{"compound": "zinc indium selenide ZnIn2Se4", "space_group": "No. 164", "system": "temperature: 300", "method": "HSE06+D3", "HSE06 lattice thermal conductivity κ_lat in the c direction at 300 K from the phonon Boltzmann equation [W m⁻¹ K⁻¹]": 0.96}
{"compound": "calcium aluminum oxide CaAl2O4", "space_group": "No. 4", "system": "temperature: 300", "method": "hybrid DFT (HSE06)", "HSE06 lattice thermal conductivity κ_lat in the c direction at 300 K from the phonon Boltzmann equation [W m⁻¹ K⁻¹]": 2.29}
{"compound": "Al9BCaHfO18", "space_group": "No. 176", "system": "temperature: 300", "method": "hybrid DFT (HSE06)", "HSE06 lattice thermal conductivity κ_lat in the c direction at 300 K from the phonon Boltzmann equation [W m⁻¹ K⁻¹]": 7.45}
{"compound": "AlPSZn", "space_group": "No. 31", "system": "temperature: 300", "method": "hybrid DFT (HSE06)", "HSE06 lattice thermal conductivity κ_lat in the c direction at 300 K from the phonon Boltzmann equation [W m⁻¹ K⁻¹]": 18.01}
{"compound": "AlSSi", "space_group": "No. 166", "system": "temperature: 300", "method": "HSE06+D3", "HSE06 lattice thermal conductivity κ_lat in the c direction at 300 K from the phonon Boltzmann equation [W m⁻¹ K⁻¹]": 4.57}
{"compound": "strontium gallium oxide SrGa2O4", "space_group": "No. 11", "system": "temperature: 300", "method": "hybrid DFT (HSE06)", "HSE06 lattice thermal conductivity κ_lat in the c direction at 300 K from the phonon Boltzmann equation [W m⁻¹ K⁻¹]": 6.27}
{"compound": "Cu2ZnSnSeS3", "space_group": "Cm", "system": "temperature: 300", "method": "hybrid DFT (HSE06)", "HSE06 lattice thermal conductivity κ_lat in the c direction at 300 K from the phonon Boltzmann equation [W m⁻¹ K⁻¹]": 7.62}
{"compound": "9R perovskite BaO3Si", "system": "temperature: 300", "method": "hybrid DFT (HSE06)", "HSE06 lattice thermal conductivity κ_lat in the c direction at 300 K from the phonon Boltzmann equation [W m⁻¹ K⁻¹]": 5.84}